Calculated properties

HSE12+SOC gives Cd8S7Se in P3m1, trigonal a calculated smallest direct gap of 1.891 eV.